Computed values

Calculations on NbZr3N4 [Cmmm] (+2.25% shear strain between [001] and [100]) with DFT (PBE) yield a mean distance to the nearest neighbour of 2.248 Å, a shortest distance from Zr to its first shell of neighbours of 2.251 Å and a longest distance from Zr to its first shell of neighbours of 2.308 Å. Calculations on Ga2AlAs2Sb [Imm2] (ε = -2.25% along [100], all other strain components zero) with DFT (r2SCAN) yield a mean distance to the nearest neighbour of 2.479 Å, a shortest distance from Ga to its first shell of neighbours of 2.453 Å and a longest distance from Ga to its first shell of neighbours of 2.584 Å. Calculations on Ga5AlN6 [P3m1] (-1.5% biaxial strain parallel to (0001), zero out-of-plane strain) with DFT (PBEsol) yield a mean distance to the nearest neighbour of 1.912 Å, a shortest distance from Al to its first shell of neighbours of 1.883 Å and a longest distance from Al to its first shell of neighbours of 1.896 Å. Calculations on SrLuCuS3 [Cmcm] (+3% biaxial strain parallel to (001), zero out-of-plane strain) with DFT (r2SCAN) yield a mean distance to the nearest neighbour of 2.522 Å, a shortest distance from Sr to its first shell of neighbours of 3.062 Å and a longest distance from Sr to its first shell of neighbours of 3.169 Å. With DFT (PBE), we obtain for Mg2SnSiO6 [R3] (in the unit cell of Mg2GeSiO6) a mean distance to the nearest neighbour of 1.858 Å and a mean distance from the Sn site to its 6 nearest neighbours of 2.051 Å. With rev-vdW-DF2, we obtain for an ultrathin sheet of GeSb2Se4 (in-plane εxx = εyy = +1%) a mean distance to the nearest neighbour of 2.793 Å, a height between the outermost atoms of 10.43 Å, a shortest distance from Se to its first shell of neighbours of 2.649 Å and a longest distance from Se to its first shell of neighbours of 3.010 Å. With r2SCAN+rVV10, we obtain for Pb4Sb2S5Te2 [R-3m] (-2.4% uniaxial strain along [1-100], other dimensions held) a mean distance to the nearest neighbour of 2.921 Å, a shortest distance from Sb to its first shell of neighbours of 2.891 Å and a longest distance from Sb to its first shell of neighbours of 2.961 Å. With DFT (PBEsol), we obtain for Y2AlN3 [P63mc] (on the lattice of In2AlN3) a mean distance to the nearest neighbour of 1.997 Å and a mean distance from the Y site to its 4 nearest neighbours of 2.142 Å. Calculations on RuCu [Pm-3m] (in the unit cell of RuAl) with DFT-LDA yield a mean distance to the nearest neighbour of 2.562 Å and a mean distance from the Cu site to its 8 nearest neighbours of 2.562 Å. Calculations on CoNiGeSi [Pmc2_1] (ε = +1.5% along [010], all other strain components zero) with DFT (PBEsol) yield a mean distance to the nearest neighbour of 2.292 Å, a shortest distance from Ni to its first shell of neighbours of 2.280 Å and a longest distance from Ni to its first shell of neighbours of 2.791 Å. Calculations on TaNbAsP [Imm2] (+6.75% shear strain between [001] and [010]) with DFT (PBEsol) yield a mean distance to the nearest neighbour of 2.528 Å, a shortest distance from Nb to its first shell of neighbours of 2.518 Å and a longest distance from Nb to its first shell of neighbours of 2.604 Å. With DFT (r2SCAN), we obtain for GaSc2B3Sb6 [P3m1] (in the unit cell of GaAl2B3Sb6) a mean distance to the nearest neighbour of 2.376 Å and a mean distance from the Sc site to its 4 nearest neighbours of 2.707 Å. Calculations on LaSe [Fm-3m] (on the lattice of LaTe) with DFT (PBEsol) yield a mean distance to the nearest neighbour of 3.195 Å and a mean distance from the Se site to its 6 nearest neighbours of 3.195 Å. Calculations on InAlP2 [P-4m2] (ε = -3% along [001], all other strain components zero) with DFT (PBEsol) yield a mean distance to the nearest neighbour of 2.396 Å, a shortest distance from P to its first shell of neighbours of 2.361 Å and a longest distance from P to its first shell of neighbours of 2.503 Å. With DFT (PBEsol), we obtain for an ultrathin sheet of ReSSe (in the unit cell of WSSe) a mean distance to the nearest neighbour of 2.431 Å, a height between the outermost atoms of 3.251 Å and a mean distance from the Re site to its 6 nearest neighbours of 2.468 Å. With DFT (PBE), we obtain for NaMgBO3 [C2/c] (+1% uniaxial strain along [100], other dimensions held) a mean distance to the nearest neighbour of 1.702 Å, a shortest distance from Mg to its first shell of neighbours of 2.093 Å and a longest distance from Mg to its first shell of neighbours of 2.136 Å. With DFT (r2SCAN), we obtain for TaTiRu2Co2 [Imm2] (-4.5% biaxial strain parallel to (010), zero out-of-plane strain) a mean distance to the nearest neighbour of 2.437 Å, a shortest distance from Ru to its first shell of neighbours of 2.350 Å and a longest distance from Ru to its first shell of neighbours of 2.824 Å. With DFT (PBEsol), we obtain for TbCdAs [P-6m2] (in the unit cell of TbInAs) a mean distance to the nearest neighbour of 2.899 Å and a mean distance from the Cd site to its 3 nearest neighbours of 2.699 Å. With DFT (PBEsol), we obtain for TaTiRu2Rh2Co2 [Pmmm] (+2.4% biaxial strain parallel to (001), zero out-of-plane strain) a mean distance to the nearest neighbour of 2.662 Å, a shortest distance from Ta to its first shell of neighbours of 2.686 Å and a longest distance from Ta to its first shell of neighbours of 2.711 Å. Calculations on InGaO3 II (-4.5% biaxial strain parallel to (11-20), zero out-of-plane strain) with DFT-LDA yield a mean distance to the nearest neighbour of 1.907 Å, a shortest distance from Ga to its first shell of neighbours of 1.856 Å and a longest distance from Ga to its first shell of neighbours of 1.867 Å. Calculations on GaI3O9 [P6_3] (in the unit cell of AlI3O9) with DFT (PBEsol) yield a mean distance to the nearest neighbour of 1.849 Å and a mean distance from the Ga site to its 6 nearest neighbours of 1.967 Å. With DFT (PBEsol), we obtain for VMn2Tl [Fm-3m] (on the lattice of VMn2Al) (remark: doubtful) a mean distance to the nearest neighbour of 2.486 Å and a mean distance from the Tl site to its 8 nearest neighbours of 2.486 Å. With DFT (r2SCAN), we obtain for Ti3Ni4 [R-3] (+3.38% shear deformation between [11-20] and [1-100]) a mean distance to the nearest neighbour of 2.430 Å, a shortest distance from Ti to its first shell of neighbours of 2.420 Å and a longest distance from Ti to its first shell of neighbours of 2.922 Å. With DFT (PBE), we obtain for an ultrathin sheet of Sn2SSe2Te a mean distance to the nearest neighbour of 2.711 Å, a height between the outermost atoms of 3.456 Å, a lattice constant a of 3.888 Å, a lattice constant b of 6.719 Å and a mean distance from the Sn site to its 6 nearest neighbours of 2.764 Å.